Computed values

We ran r²SCAN+D4 on Ge3As2Te6 (R-3m) and found that its V/N is 27.2 Å^3/atom.

When Tl2Se2S (Cmc21) is calculated with r²SCAN+rVV10, the V/N is 28.3 Å^3/atom.